## a-In-Zn-O (cation ratio In:Zn = 1:2), Zn atom (bonded to 4 O at 1.94 to 2.05 Å) (the higher in coupling of 2 such), no defects, quench #5
HSE06 on r2SCAN geometries results
remark: such values missed their lab check; a learned potential made the glass
C_Q (e²qQ/h) of ⁶⁷Zn: -12.2 MHz

## amorphous In-Zn oxide (In:Zn = 1:5), Zn atom (bonded to 4 O at 1.91 to 2.01 Å) (the higher in coupling of 2 such), defect-free, quenched sample 3
DFT (r2SCAN) results
remark: such values missed their lab check; a learned potential made the glass
C_Q (e²qQ/h) of ⁶⁷Zn: 18.9 MHz
quadrupolar asymmetry: 0.41

## amorphous Ga-Zn oxide (Ga:Zn = 1:1), Zn atom (bonded to 4 O at 1.93 to 1.97 Å), defect-free, quenched sample 6
HSE06 on r2SCAN geometries results
remark: such values missed their lab check; a learned potential made the glass
C_Q (e²qQ/h) of ⁶⁷Zn: 26.6 MHz

## amorphous Ga-Zn oxide (Ga:Zn = 1:2), Zn atom (bonded to 4 O; 4.00 Å from the defect) at an O vacancy holding one H (charge -1; as H on metal; the missing O was bonded to 1 Ga and 2 Zn; nearest metals Zn at 1.4 Å, Ga at 1.6 Å, Zn at 2.3 Å, Zn at 3.2 Å and Zn at 3.3 Å)
DFT (r2SCAN) results
remark: such values missed their lab check; a learned potential made the glass; metals trap two of the electrons, and in HSE06 such forms are almost never as stable as charge +1
C_Q (e²qQ/h) of ⁶⁷Zn: 18.3 MHz
quadrupolar asymmetry: 0.34

## amorphous In-Ga-Zn-O (In:Ga:Zn = 2:1:3), Zn atom (neighbours O at 1.89, 1.91 and 1.99 Å; H at 1.81 Å; nearest metal Ga at 2.96 Å; 1.8 Å from the defect) at an O vacancy holding one H (charge +1; as H on metal; the missing O was bonded to 2 In and 2 Zn; nearest metals Zn at 2.0 Å, In at 2.1 Å, In at 2.4 Å, Zn at 2.5 Å and Zn at 3.5 Å)
DFT (r2SCAN) results
remark: such values missed their lab check; a learned potential made the glass
C_Q (e²qQ/h) of ⁶⁷Zn: 29.3 MHz
quadrupolar asymmetry: 0.83

## amorphous In-Ga-Zn-O (In:Ga:Zn = 1:1:2), Zn atom (bonded to 4 O; 3.72 Å from the defect) at an O vacancy (charge +2; the missing O was bonded to 1 Ga and 3 Zn; nearest metals Zn at 2.2 Å, Zn at 2.3 Å, Zn at 2.3 Å, Ga at 2.7 Å and Zn at 3.2 Å)
HSE06 on r2SCAN geometries results
remark: such values missed their lab check; a learned potential made the glass
C_Q (e²qQ/h) of ⁶⁷Zn: 12.6 MHz

## amorphous In-Zn oxide (In:Zn = 2:1), Zn atom (neighbours O at 1.92, 1.95, 1.97 and 2.13 Å; nearest metal Zn at 2.69 Å; 2.83 Å from the defect) at interstitial H (charge +1; as a hydroxyl; nearest metals In at 2.7 Å, In at 2.8 Å, Zn at 2.8 Å, In at 2.9 Å and In at 3.1 Å)
LAK on r2SCAN geometries results
remark: such values missed their lab check; a learned potential made the glass
C_Q (e²qQ/h) of ⁶⁷Zn: 35.9 MHz
quadrupolar asymmetry: 0.47

## amorphous In-Ga-Zn oxide (In:Ga:Zn = 1:3:6), Zn atom (bonded to 4 O at 1.92 to 2.18 Å), defect-free, quenched sample 6
DFT (r2SCAN) results
remark: such values missed their lab check; a learned potential made the glass
C_Q (e²qQ/h) of ⁶⁷Zn: 24.2 MHz
quadrupolar asymmetry: 0.19

## a-Ga-Zn-O (cation ratio Ga:Zn = 1:5), Zn atom (bonded to 3 O; to 4 O without the defect; 1.65 Å from the defect) at an O vacancy (charge 0; the missing O was bonded to 1 Ga and 2 Zn; nearest metals Zn at 1.6 Å, Zn at 1.6 Å, Ga at 1.6 Å, Zn at 3.2 Å and Zn at 3.4 Å)
HSE06 on r2SCAN geometries results
remark: such values missed their lab check; a learned potential made the glass
C_Q (e²qQ/h) of ⁶⁷Zn: 40.0 MHz

## a-In-Zn-O (cation ratio In:Zn = 1:1), Zn atom (neighbours O at 1.92, 1.96 and 1.97 Å; H at 1.73 Å; nearest metal Zn at 2.86 Å; 1.73 Å from the defect) at interstitial H (charge -1; as H on metal; nearest metals Zn at 1.7 Å, In at 1.9 Å, Zn at 2.9 Å, Zn at 3.3 Å and Zn at 3.4 Å)
LAK on r2SCAN geometries results
remark: such values missed their lab check; a learned potential made the glass; usually not the lowest form at this charge; includes a lasting rearrangement of the glass
C_Q (e²qQ/h) of ⁶⁷Zn: 14.1 MHz
quadrupolar asymmetry: 0.84

## a-Ga-Zn-O (cation ratio Ga:Zn = 2:1), Zn atom (bonded to 4 O; 3.41 Å from the defect) at an O vacancy (charge +2; the missing O was bonded to 2 Ga and 1 Zn; nearest metals Ga at 2.3 Å, Ga at 2.5 Å, Ga at 2.6 Å, Zn at 3.1 Å and Ga at 3.4 Å)
LAK on r2SCAN geometries results
remark: such values missed their lab check; a learned potential made the glass
C_Q (e²qQ/h) of ⁶⁷Zn: 10.5 MHz

## a-In-Zn-O (cation ratio In:Zn = 1:3), Zn atom (bonded to 5 O; 3.99 Å from the defect) at interstitial H (charge -1; as H on metal; nearest metals Zn at 1.5 Å, Zn at 1.8 Å, Zn at 2.1 Å, Zn at 2.7 Å and Zn at 3.1 Å)
HSE06 on r2SCAN geometries results
remark: such values missed their lab check; a learned potential made the glass; usually not the lowest form at this charge; the sign means little, as η is near 1
C_Q (e²qQ/h) of ⁶⁷Zn: 15.0 MHz

## amorphous In-Ga-Zn-O (In:Ga:Zn = 4:2:3), Zn atom (bonded to 4 O; 3.62 Å from the defect) at an O vacancy holding one H (charge -1; as H on metal; the missing O was bonded to 2 In and 1 Ga; nearest metals In at 1.8 Å, In at 1.8 Å, Ga at 2.1 Å, In at 3.1 Å and Ga at 3.2 Å)
DFT (r2SCAN) results
remark: such values missed their lab check; a learned potential made the glass; it may ionize in a larger cell; metals trap two of the electrons, and in HSE06 such forms are almost never as stable as charge +1
C_Q (e²qQ/h) of ⁶⁷Zn: -18.0 MHz
quadrupolar asymmetry: 0.59